Computed values

## In2ZrBr3Cl3 [Cm, #8]
r²SCAN+rVV10 results
density: 4.20 g/cm³
cohesive energy: 3.66 eV/atom